Computed values

Crystal & Symmetry & Theory & Spontaneous polarisation [μC/cm²] \\
\hline
LiCdGaF$_6$ & P$\bar{3}$1c, #163 & r2SCAN, at 0 K, by one route & 0.0 \\
Pb$_2$TiO$_4$ & Imm2, #44 & r2SCAN+rVV10, at 0 K, by one route & 68.0 \\
PbGe2S3 & Cmc21 & vdW-DF3-opt2, at 0 K, by one route & 61.1 \\